crystal, space group, theory, result
Ni2Ca3Ba, C2/m, r2SCAN+rVV10, zz component of the Ba electric-field-gradient tensor in its principal axis system 8.64 ×10²¹ V/m²; η of the EFG at Ba 0.60; magnitude of the Ba quadrupole coupling constant 49.3 MHz; highest pure quadrupole resonance frequency of barium 26.1 MHz
zircon-type lutetium phosphate, -, DFT-r2SCAN, zz component of the Lu electric-field-gradient tensor in its principal axis system -3.33 ×10²¹ V/m²; η of the EFG at Lu 0.00; magnitude of the Lu quadrupole coupling constant 281 MHz; highest pure quadrupole resonance frequency of lutetium 60.2 MHz; zz component of the P electric-field-gradient tensor in its principal axis system -0.82 ×10²¹ V/m²; η of the EFG at P 0.00
CaRhBN, P4/nmm, DFT-r2SCAN, zz component of the B electric-field-gradient tensor in its principal axis system -2.30 ×10²¹ V/m²; η of the EFG at B 0.00; magnitude of the B quadrupole coupling constant 2.26 MHz; highest pure quadrupole resonance frequency of boron 1.13 MHz; zz component of the N electric-field-gradient tensor in its principal axis system -2.44 ×10²¹ V/m²; η of the EFG at N 0.00
MgSr8, I4/mmm, DFT-r2SCAN, zz component of the Mg electric-field-gradient tensor in its principal axis system -0.01 ×10²¹ V/m²
CsPbGaF6, P312, DFT-r2SCAN, zz component of the Cs electric-field-gradient tensor in its principal axis system -4.72 ×10²¹ V/m²; η of the EFG at Cs 0.00; magnitude of the Cs quadrupole coupling constant 0.391 MHz; highest pure quadrupole resonance frequency of cesium 0.084 MHz; zz component of the Pb electric-field-gradient tensor in its principal axis system 17.8 ×10²¹ V/m²; η of the EFG at Pb 0.00
LaNaFr2Br6, Fm-3m, r2SCAN+rVV10, zz component of the Fr electric-field-gradient tensor in its principal axis system 0.00 ×10²¹ V/m²; zz component of the Na electric-field-gradient tensor in its principal axis system 0.00 ×10²¹ V/m²; zz component of the La electric-field-gradient tensor in its principal axis system 0.00 ×10²¹ V/m²; zz component of the Br electric-field-gradient tensor in its principal axis system 4.24 ×10²¹ V/m²; η of the EFG at Br 0.00; magnitude of the Br quadrupole coupling constant 31.6 MHz
ScMnTlTe3, Cmcm, r2SCAN+rVV10, zz component of the Sc electric-field-gradient tensor in its principal axis system 1.48 ×10²¹ V/m²; η of the EFG at Sc 0.23; magnitude of the Sc quadrupole coupling constant 7.86 MHz; highest pure quadrupole resonance frequency of scandium 1.68 MHz
CuNbTi, P4/nmm, DFT-r2SCAN, zz component of the Ti electric-field-gradient tensor in its principal axis system 1.23 ×10²¹ V/m²; η of the EFG at Ti 0.00; magnitude of the Ti quadrupole coupling constant 7.36 MHz; highest pure quadrupole resonance frequency of titanium 1.58 MHz; zz component of the Nb electric-field-gradient tensor in its principal axis system 2.36 ×10²¹ V/m²; η of the EFG at Nb 0.00